Simulation summary

Crystal  Case  Functional  Remark  Result
amorphous In-Ga-Zn oxide (In:Ga:Zn = 4:1:1)  O atom (bonded to 1 In and 3 Zn at 1.99 to 2.22 Å), defect-free, quenched sample 5  LAK on r2SCAN geometries  such values missed their lab check; a learned potential made the glass  quadrupole coupling C_Q of ¹⁷O -1.63 MHz
surface-hydroxylated bixbyite-structured In2O3(111) bearing 3.4 bridge-bonded OH per nm²  N atom (in H3N2; bonded to 2 H and N, and to In of the surface) of the adsorbed product of the step OH* + N2H4 → NHNH2* + H2O, coverage 0.56 per nm²  r2SCAN ΔSCF on r2SCAN+rVV10 geometries  the product may have lower forms  core-level N 1s binding energy (from the vacuum level of the adsorbate-free surface, calibrated to one measured line) 405.18 eV
TS2 for NH3-assisted Si–Ge hydrolysis of Si(OH)3-GeH3 (SiGe cluster model) in water  3 further explicit waters, etchant at 1 mol/L, associative path; at this point: H transfer  ωB97M-V/SMD//B3LYP-D4  -  Si-Ge Wiberg bond order (bond to the leaving group) 0.84; intrinsic atomic orbital charge on the central Si 1.56 e; intrinsic atomic orbital charge on the leaving Ge 0.09 e
monoclinic zirconium(IV) oxide  Ge incorporated on the Zr sublattice complexed with Mg incorporated on the Zr sublattice (Ge_Zr–Mg_Zr), charge -1, spin 1/2, about C1 symmetry, nucleus: Ge with 6 O at 1.85 to 2.04 Å, part of the defect, 1.85 Å from the atom with the most spin  DD-PBE0 on HSE06 geometries  this charge is never the stable one  quadrupole coupling eQVzz/h of ⁷³Ge 9.36 MHz; net spin on the atom (in its Voronoi cell) -0.005 electrons
amorphous oxide of Ga and Zn in the atomic ratio 1:1  O atom (bonded to 2 Ga and 2 Zn; to 2 Ga and 1 Zn without the defect; 2.70 Å from the defect) at an O vacancy (charge +2; the missing O was bonded to 2 Ga and 1 Zn; nearest metals Zn at 1.5 Å, Ga at 2.1 Å, Ga at 2.9 Å, Zn at 3.1 Å and Ga at 3.3 Å)  HSE06 on r2SCAN geometries  such values missed their lab check; a learned potential made the glass; includes a lasting rearrangement of the glass  quadrupole coupling C_Q of ¹⁷O -3.60 MHz
amorphous In-Ga-Zn oxide (In:Ga:Zn = 2:1:1)  In atom (neighbours O at 2.14, 2.15, 2.26 and 2.32 Å; H at 1.73 Å; nearest metal Zn at 3.08 Å; 1.73 Å from the defect) at an O vacancy with one H 2.9 Å away (charge -1; as H on metal; the missing O was bonded to 2 In, 1 Ga and 1 Zn; the metals nearest to the vacant site are Ga at 1.6 Å, In at 1.9 Å, Zn at 2.3 Å, In at 2.3 Å and Zn at 3.0 Å)  DFT-r2SCAN  not checked against measurements; a learned potential made the glass; it may ionize in a larger cell; metals trap two of the electrons, and in HSE06 such forms are almost never as stable as charge +1; without the cell's charged background, about 0.2 eV higher per unit of positive charge; with the core hole its sign may differ  initial-state In 1s binding-energy shift (relative to its element's mean in the defect-free film) 0.24 eV; initial-state In 1s binding-energy shift (relative to the same atom without the defect) -0.04 eV
amorphous oxide of Ga and Zn in the atomic ratio 5:1  Ga atom (bonded to 5 O; 2.82 Å from the defect) at interstitial H (charge -1; as H on metal; nearest metals Ga at 1.5 Å, Ga at 2.5 Å, Ga at 2.8 Å, Ga at 2.9 Å and Ga at 2.9 Å)  DFT-r2SCAN  such values missed their lab check; a learned potential made the glass; usually not the lowest form at this charge; includes a lasting rearrangement of the glass  quadrupole coupling C_Q of ⁷¹Ga 13.8 MHz; field-gradient asymmetry η 0.48
distorted form of the adsorbate-free c-TaN(100) surface  C atom (in CH3; bonded to 3 H, and to Ta of the surface) of reacted CH3F (split into CH3 (on Ta) and F (on Ta)), coverage 0.65 per nm²  PBEsol ΔSCF on r2SCAN+rVV10 geometries  not checked against measurements; the thin slab distorts; the surface is metastable, as it has a lower form; the slab is probably too thin, so it may be 0.4 eV off; other products may be lower  core-level C 1s binding-energy shift (relative to C bonded to 3 H and F in gaseous CH3F, after adding the adsorbate-free surface's work function) -6.91 eV
Si52N56H16 supercell representing Si-rich amorphous SiN:H with 13 at% H  reaction Si-Si + NH3 → Si-NH2 + H-Si of one molecule with one Si-Si bond, at one 2.37 Å bond picked as typical, with the attacked Si bonded to 2 N and 2 Si, and the leaving Si to 1 H, 2 N and 1 Si at angles of 100°, 114° and 119° to the bond  r2SCAN+rVV10  barely checked against measurements; the glass is a bond-switching model; other bonds change too; probably about 0.2 eV too low, to judge by coupled cluster on molecules; the highest of 2 saddles; a higher saddle may lie on the way  transition-state energy (relative to the free gas and the empty glass) 2.80 eV; activation barrier (from the molecule's lowest state beside the bond) 3.40 eV
SiHI2 adsorbed on Si-terminated IrSi(011) (axes b < a < c) precovered with 8.3 I per nm²  1.57 nm² cell  rev-vdW-DF2  this method missed its lab check on clean surfaces; the layer rearranges into a higher form than its reference, and a lower one may exist; an adsorbed state may be short-lived  formation energy (against HI(g), SiH4(g) and H2(g)) -0.63 eV; change in adsorption energy from the clean surface (positive if weaker) 2.83 eV
amorphous In-Ga oxide (In:Ga = 2:1)  O atom (bonded to 3 In and 1 Ga; 3.24 Å from the defect) at an O vacancy holding one H (charge -1; as H on metal; the missing O was bonded to 2 In and 1 Ga; nearest metals Ga at 1.8 Å, In at 2.0 Å, In at 2.4 Å, In at 3.4 Å and In at 3.5 Å)  LAK on r2SCAN geometries  such values missed their lab check; a learned potential made the glass; it may ionize in a larger cell; metals trap two of the electrons, and in HSE06 such forms are almost never as stable as charge +1; includes a lasting rearrangement of the glass  quadrupole coupling C_Q of ¹⁷O 3.90 MHz
amorphous oxide of Ga and Zn in the atomic ratio 2:1  O atom (bonded to 3 Ga; 3.52 Å from the defect) at an O vacancy holding one H (charge +1; as H on metal; the missing O was bonded to 3 Ga; nearest metals Ga at 1.7 Å, Ga at 2.1 Å, Ga at 3.0 Å, Ga at 3.0 Å and Zn at 3.1 Å)  DFT-r2SCAN  such values missed their lab check; a learned potential made the glass  quadrupole coupling C_Q of ¹⁷O 5.32 MHz; field-gradient asymmetry η 0.11
Sb adatom on a freestanding GaSe monolayer  -  rev-vdW-DF2  such values missed their lab check  transition level above valence band (+2/+1) -0.65 eV; transition level below conduction band (+2/+1) 2.51 eV; transition level relative to the vacuum level (+2/+1) -6.66 eV; transition level above valence band (+1/0) 0.86 eV; transition level below conduction band (+1/0) 1.00 eV; transition level relative to the vacuum level (+1/0) -5.16 eV
substitutional P on the Ru site in amorphous Ru70Ta30  mean over sites  PBEsol on r2SCAN geometries  the same calculation in r2SCAN missed its lab check; a learned potential made the glass; sites were chosen for an easy hop of the host's atom  activation energy of the vacancy hop relative to Ru's own (barrier difference less binding) -0.25 eV
an adlayer of acac on Ir(100)  1.19 nm² cell, acac: acetylacetonate  rev-vdW-DF2  -  work function (3.4 per nm²) 3.59 eV; mean Bader charge per adsorbate (3.4 per nm²) -0.71 e; work function (5.0 per nm²) 4.92 eV; mean Bader charge per adsorbate (5.0 per nm²) -0.39 e
Si-substituted AlAs (F-43m, As-site dopant fraction 6.25%, dopant concentration 1.4×10²¹ cm⁻³)  periodic array of neutral dopants, at the undoped r2SCAN lattice, no spin-orbit coupling  TASK on r2SCAN geometries  not checked against measurements  Fermi level below the valence band edge (undoped host with as many holes in rigid bands) 0.232 eV; density of states at the Fermi level (undoped host with as many holes in rigid bands) 8.8e+21 per eV per cm³